Calculated properties

At the HSE06-D3(BJ)//r²SCAN+rVV10 level, the reaction Si-H* + Hf(MeCp)2Me(OMe) → Si-Hf(MeCp)2(OMe)* + CH4 (ligand exchange on a hydrogen-ended surface) on Si(100)-(2×1)-H with singly H-terminated dimer atoms (1.18 nm² cell) (remark: not checked against measurements) shows an activation barrier (from the adsorbed state) of 1.27 eV, a transition-state energy (relative to the separated reactants) of 0.45 eV and a reverse barrier (from the adsorbed products) of 1.36 eV.
According to RPBE//r²SCAN+rVV10, the etch step (*O)3Si(OH) + HF(g) + HF(g) → (*O)3SiF + HF(g) + H2O(g) (HF replacing OH, with a second HF as the proton's relay) on amorphous SiO2 with 1.4 free OH per nm² (at the Si that starts bonded to O at 1.62, O at 1.64, O at 1.64 and O at 1.66 Å, whose 1.62 Å bond breaks, 1.45 nm² cell) (remark: r2SCAN+rVV10 missed its lab check on barriers; one patch of a glass that a learned potential made; one site of one small amorphous model; other bonds change too; the surface is metastable, as it has a lower form) has an activation barrier (from the adsorbed state) of 0.90 eV, a transition-state energy (relative to the separated reactants) of 0.50 eV, a reverse barrier (from the adsorbed products) of 1.05 eV and an overall barrier (largest rise from any state to a later one, desorption included) of 0.90 eV.